First-principles data

Task: estimate the r2SCAN+rVV10 result for cubic gold(111) on cubic zinc rhodium oxide (111) (remark: this method failed a lab check: work of separation).
Answer: ideal work of separation (W_sep) 1.82 J/m2

Q: What does HSE06+SOC give for an In0.8125Al0.1875As/AlAs0.25Sb0.75 heterostructure, (001) orientation, at the in-plane lattice constant of In0.875Al0.125As?
A: The barrier height for electrons going from In0.8125Al0.1875As to AlAs0.25Sb0.75 is 0.994 eV, the barrier height for holes going from In0.8125Al0.1875As to AlAs0.25Sb0.75 is -0.195 eV, the calculated energy gap of In0.8125Al0.1875As is 0.676 eV and the calculated energy gap of AlAs0.25Sb0.75 is 1.47 eV.

Q: What does r2SCAN+rVV10 give for rhombohedral nickel carbide (01-12) on cubic copper(111)?
A: The ideal work of separation (W_sep) is 3.91 J/m2, the shortest film–substrate distance is 2.38 Å and the junction contact potential is -0.0179 eV.

Task: estimate the derived from HSE06 and from an estimate of the branch point (r2SCAN) result for BiGaGe10O24 [Cmm2].
Answer: shifted branch point energy EBP above the conduction band edge 0.98 eV

Task: estimate the r2SCAN+rVV10 result for tantalum nitride (10-11) (P-62m) on orthorhombic AlGaN2(100) [wurtzite (11-20)] (remark: this method failed a lab check: work of separation).
Answer: ideal work of separation (W_sep) 2.39 J/m2

Task: estimate the DFT (r2SCAN) result for Al2WO6 [P4_2/mnm].
Answer: E_form -2.9 eV atom⁻¹

Q: What does r2SCAN+rVV10 give for cubic potassium fluoride (100) on orthorhombic BiGaO3(001)?
A: The ideal work of separation (W_sep) is 0.490 J/m2, the shortest film–substrate distance is 2.61 Å and the interface dipole is -1.69 eV.

Q: What does r2SCAN+rVV10 give for P42/mnm IrO2(100) on Fm-3m Li2Te(110), fit 2 (remark: this method failed a lab check: work of separation)?
A: The ideal work of separation (W_sep) is 1.77 J/m2.

Task: estimate the r2SCAN+rVV10 result for Fm-3m Ag(100) on F-43m BP(100).
Answer: shortest film–substrate distance 2.37 Å and interface dipole -1.11 eV

Q: What does r2SCAN+rVV10 with HSE06 band edges give for R-3m Bi2Te3(0001) on F-43m ZnS(110)?
A: The barrier height for holes going from Bi2Te3 to ZnS is 1.12 eV and the barrier height for electrons going from ZnS to Bi2Te3 is -2.03 eV.

Task: estimate the r2SCAN+rVV10 with HSE06 band edges result for the hexagonal cadmium sulfide (10-10)/monoclinic zinc pyrovanadate (111) interface.
Answer: barrier height for holes going from CdS to Zn2V2O7 2.06 eV and barrier height for electrons going from Zn2V2O7 to CdS 0.800 eV

Q: What does r2SCAN+rVV10 with HSE06 band edges give for a cubic scandium dodecaboride (100)/hexagonal aluminum nitride (11-20) stack (remark: this method failed a lab check: a barrier's change between two metals on one substrate)?
A: The ΦBn is 2.73 eV and the ΦBp is 2.92 eV.

Task: estimate the r2SCAN+rVV10 with HSE06 band edges result for the cubic lanthanum zirconate (110)/monoclinic barium orthotitanate (10-1) interface.
Answer: barrier height for holes going from La2Zr2O7 to Ba2TiO4 0.219 eV and barrier height for electrons going from Ba2TiO4 to La2Zr2O7 0.000943 eV

Task: estimate the r2SCAN+rVV10 result for orthorhombic Sr3Sn2O7(100) on tetragonal K2MgH4(001).
Answer: ideal work of separation (W_sep) 0.853 J/m2, shortest film–substrate distance 2.58 Å and interface dipole 0.0547 eV

Q: What does r2SCAN+rVV10 give for cubic xenon(110) on orthorhombic zinc chloride (010)?
A: The ideal work of separation (W_sep) is 0.102 J/m2, the shortest film–substrate distance is 3.77 Å and the interface dipole is -0.182 eV.

Task: estimate the r2SCAN+rVV10 with HSE06 band edges result for single-layer germanium selenide in contact with titanium diselenide (remark: this method failed a lab check: a barrier's change between two contacts, against spectra).
Answer: ΦBn 1.76 eV and ΦBp 0.112 eV

Q: What does r2SCAN+rVV10 with HSE06 band edges give for P63mc ZnO(0001)A on R-3m YOF(0001)?
A: The barrier height for holes going from ZnO to YOF is 0.824 eV and the barrier height for electrons going from YOF to ZnO is -3.31 eV.

Q: What does r2SCAN+rVV10 give for cubic lithium bromide (100) on monoclinic lanthanum oxyorthosilicate (10-1)?
A: The ideal work of separation (W_sep) is 0.545 J/m2, the shortest film–substrate distance is 1.85 Å and the interface dipole is 0.348 eV.

Q: What does DFT (PBEsol) give for TaCrBe [Imma]?
A: The B0 is 213 GPa.

Q: What does r2SCAN+rVV10 give for hexagonal titanium(0001) on cubic beryllium sulfide (110) (remark: this method failed a lab check: work of separation)?
A: The ideal work of separation (W_sep) is 2.06 J/m2.

Q: What does r2SCAN+rVV10 give for tantalum(110)/magnesium fluoride (110)?
A: The interface distance d_int is 2.19 Å.

Q: What does r2SCAN+rVV10 with HSE06 band edges give for the cubic sodium chloride (100)/tetragonal zinc indium selenide (001) interface, lattice match 2?
A: The barrier height for holes going from NaCl to ZnIn2Se4 is -2.95 eV and the barrier height for electrons going from ZnIn2Se4 to NaCl is 1.92 eV.

Q: What does r2SCAN+rVV10 with HSE06 band edges give for the tetragonal xenon difluoride (101)/tetragonal Ga2AsP(100) [zincblende (110)] interface?
A: The barrier height for holes going from XeF2 to Ga2AsP is -2.49 eV and the barrier height for electrons going from Ga2AsP to XeF2 is -0.369 eV.

Task: estimate the r2SCAN+rVV10 result for cubic niobium(110) on cubic calcium fluoride (111).
Answer: shortest film–substrate distance 2.29 Å and interface dipole 1.75 eV